Calculated properties

At the r2SCAN+rVV10 level, rhombohedral GaInS$_2$ in R3m, rhombohedral shows a magnetic moment of 0.00 μ_B/atom. According to DFT (r2SCAN), defect pyrochlore thallium metaniobate has a magnetic moment of 0.00 μ_B/atom. At the r2SCAN+rVV10 level, orthorhombic TiCrLi$_2$O$_4$ in Imma, orthorhombic shows a magnetic moment of 0.25 μ_B/atom. At the DFT (PBE) level, orthorhombic Ir$_2$UThGe$_4$ in Immm, orthorhombic shows a magnetic moment of 0.00 μ_B/atom.